First-principles data

DFT-r2SCAN gives LiZrRhPb [F-43m] a static k value of 30.3.
HSEsol predicts that Sc2RhZn [P4/mmm] has a computed bandgap of 0.00 eV.
rev-vdW-DF2 predicts that KGaSnS4 [I-4] (biaxially strained by -0.75% in the (001) plane) has a ΔE vs. the undeformed cell of 0.401 meV atom⁻¹ and a direction-averaged in-plane stress σip (positive for tension) of -0.303 GPa.
DFT-r2SCAN gives ordered Sn0.125Ge0.75Si0.125 [P3m1] (remark: without LO-TO splitting) an ω_max(Γ) of 367 cm⁻¹.
DFT-PBEsol predicts that Pd2Ni4AgAuSn4 [Immm] has a mean atomic volume of 17.5 Å³/atom.
DFT-PBEsol gives LaPtP [I4_1md] a formation energy from the elements of -1.42 eV per atom.
DFT-PBEsol predicts that InAl3AsBi3 [Amm2] (remark: without LO-TO splitting) has an ω_max(Γ) of 317 cm⁻¹.
DFT (LDA) predicts that AgSbAsF12 [P1] (remark: doubtful: it includes the strain energy of another functional's geometry) has a mixing energy relative to AgSb2F12 and AgAs2F12 in the P-1 structure of 1.134 meV atom⁻¹.
DFT-r2SCAN gives hexagonal TiB2 ([11-20] axis strained by -2.25%, remaining dimensions unchanged) a lowest zone-centre optic mode frequency (negative when imaginary) of 521.1 cm⁻¹.
r2SCAN+D3(BJ) gives BeCdSeTe [Pmm2] (biaxially strained by +1% in the (100) plane) a mean atomic volume of 25.3 Å³/atom.
r2SCAN+D3(BJ)-ATM predicts that Ag2GeS2Se [Cmc2_1] (remark: doubtful) has a harmonic average of the effective mass of holes over crystal directions of 0.831 m_0.
HSE06+D3(BJ) predicts that AsSCl [P3m1] has a computed Eg (direct) of 2.119 eV, a harmonic average of the effective mass of holes over crystal directions of 0.909 m_0, a Hill-averaged shear modulus GH of 18.30 GPa, a modulus of elasticity (Hill average) of 46.55 GPa, an elastic stiffness c11 of 97.63 GPa and an elastic stiffness c12 of 38.10 GPa.
DFT-r2SCAN predicts that Sr2OS [R-3m] (keeping the Ba2OS lattice) has an average nearest-neighbor distance of 2.933 angstrom and an average nearest-neighbor distance at the 6-coordinate Sr site of 2.988 angstrom.
DFT-HSE06 predicts that ScTiAg4 [P4/mmm] has a magnetic moment of 0.14 μB per atom.
optB88-vdW predicts that ScZrInGa [P4mm] has a DOS within ~0.2 eV of EF of 0.984 states/eV per atom.
AM05 predicts that TiSnSe4 [P2221] (on the lattice of TiSnS4) has a computed Eg (direct) of 1.013 eV.